Calculated properties

one-shot HSE06 on r2SCAN+rVV10 orbitals and geometries run on slab model of the cubic HfO2 (111) surface (Fm-3m, free-standing, 5 cation layers), with 4 H2O taken up on each face per 44 Å² cell (remark: not checked against measurements; the lowest empty level may be a vacuum state; the film left that phase as it relaxed, and what it became depends on the search; some molecules are loosely bound and turn easily; sensitive to the arrangement of H; the k-mesh can miss a band edge) finished: electron affinity χ on the side with the higher vacuum level = 0.62 eV, electron affinity relative to the lower of the film's two vacuum levels = 0.55 eV, calculated band-gap energy (counting any surface states) = 5.59 eV
one-shot HSE06 on r2SCAN+rVV10 orbitals and geometries run on t-Hf0.5Zr0.5O2 (110) slab in vacuum (P42/nmc, 12 cation layers), indexed on a 3.6 × 3.6 × 5.2 Å cell, Hf and Zr in alternate planes, bare (remark: not checked against measurements; it may have no barrier to the lower form; only metastable; the k-mesh can miss a band edge) finished: electron affinity Eea of the termination with the higher vacuum energy, using the bulk conduction band edge = 2.84 eV, Eea relative to the bulk conduction-band edge (face with the lower vacuum energy) = 2.64 eV